Within optB86b-vdW on r²SCAN geometries, Be$_{W}$ in CW (P$\bar{6}$m2) (rich limits set by the pure elements or spontaneous vacancies, ignoring other compounds) (remark: not checked against measurements; may not be converged with the cell's size) is found to have a solution energy (W-rich, Be from bulk Be) of 4.57 eV and a solution energy (C-rich, Be from bulk Be) of 4.08 eV. Within r²SCAN ΔSCF, an In atom (neighbours O at 2.05, 2.08, 2.16, 2.26 and 2.35 Å; nearest metal In at 3.18 Å; 2.38 Å from the defect) at an O vacancy (charge +2; the missing O was bonded to 2 In and 1 Ga; nearest metals In at 2.3 Å, In at 2.4 Å, Ga at 3.3 Å, In at 3.4 Å and In at 3.6 Å) in amorphous indium gallium oxide with an atomic In:Ga ratio of 1:1 (remark: not checked against measurements; a learned potential made the glass; without the cell's charged background, about 0.2 eV higher per unit of positive charge) is found to have a core-level In 3d binding-energy shift (relative to its element's mean in the defect-free film) of 0.70 eV. Within HSE06 ΔSCF on r²SCAN+rVV10 geometries, a C atom (in C4H10N; bonded to 2 H, N and C; one of 2 alike) of reacted Ta(NtBu)(NEt2)3 (split into C12H29N3Ta (on O and Zr) and C4H10N (on Zr)) on bare, unpassivated ($\bar{1}$11) surface of the monoclinic polymorph of ZrO$_{2}$ (coverage 0.56 per nm²) (remark: not checked against measurements; other products may be lower) is found to have a core-level C 1s binding-energy shift (relative to C bonded to 2 H, N and C in gaseous Ta(NtBu)(NEt2)3, a mean over 6 such atoms) of -0.68 eV. Within RPBE//r²SCAN+rVV10, the reaction 1/2 Cl2(g) → Cl(surface) on Cl-covered Rh(100) at a coverage of 10.5 Cl atoms/nm², starting from the clean surface (1.15 nm² cell) (remark: r2SCAN+rVV10 missed its lab check; r2SCAN+rVV10's magnetism here may be an artefact) is found to have a mean reaction energy (from zero up to this coverage) of -1.13 eV and a mean reaction energy (from 7.0 per nm² up to this coverage) of -0.31 eV.